First-principles data

Crystal	Symmetry	Functional	Theoretical band gap [eV]
ZrHf2Ru3	P4/mmm	r²SCAN	0.00